- HfWO5 in Pm, +2% biaxial strain in the (001) plane, other dimensions held: DFT (PBE) energy relative to the unstrained cell 11.87 meV/atom, mean in-plane stress, positive in tension 6.562 GPa